Calculated properties

crystal	functional	result
NV⁻ in 3C-SiC	VASP (PBE)	axial zero-field splitting (ZFS) constant D 1680 MHz; rhombic zero-field splitting parameter E 2.22 MHz; isotropic ¹³C HFCC at C1 41.5 MHz; ¹³C dipolar hyperfine coupling b at C1 22.0 MHz
SV⁰ (3C-SiC host, strain in %: −1.4, +0.4, +1)	PBE spin-spin tensor	axial zero-field splitting (ZFS) constant D 1635 MHz; rhombic zero-field splitting parameter E 31.8 MHz